hexagonal intermetallic ZrCuAl (P-62m), (10-10) face, film thickness 5.7 Å by r2SCAN+D3(BJ)-ATM → surface energy per unit area 2.43 J m-2
rhombohedral InAl2BAs4 (R3m), (11-20) face, film thickness 5.9 Å by LDA (remark: doubtful: it includes the strain energy of another functional's geometry) → surface energy per unit area 0.60 J m-2
AgP3O8 (C2/m), (110) surface, 8.2 Å film by LDA (remark: doubtful: it includes the strain energy of another functional's geometry) → surface energy per unit area 0.51 J m-2
tetragonal yttrium tantalum oxide YTaO4 (I4_1md), (100) face, film thickness 10.4 Å by SevenNet-0 (machine-learned potential) → surface energy per unit area 0.72 J m-2
LaPdZnGa2 (I-4m2), (100) surface, 4.3 Å film by r²SCAN → surface energy per unit area 1.21 J m-2
monoclinic yttrium niobium oxide YNb2O6 (C2/m), (010) face, film thickness 3.8 Å by r²SCAN → surface energy per unit area 0.84 J m-2
orthorhombic intermetallic Hf3RhCo2 (Cmmm), (100) face, film thickness 9.0 Å by MACE-MPA-0 (machine-learned potential) → surface energy per unit area 1.52 J m-2
tetragonal intermetallic Sr5MgIn4 (P4/mmm), (110) face, film thickness 5.7 Å by PET-OMat-S (machine-learned potential) → surface energy per unit area 0.37 J m-2